An O atom (bonded to O, and to 2 Zr of the surface) of intact adsorbed O3 on clean monoclinic ZrO2(-111) slab (0.75 nm⁻² coverage) was studied in r2SCAN+rVV10, where its O-O bond distance equals 1.45 Å, its smallest r(O–Zr) to a substrate atom equals 2.25 Å, its longest adsorbate–surface O–Zr bond equals 2.46 Å and its height above the topmost non-hydrogen atom of the adsorbate-free surface equals 0.2 Å.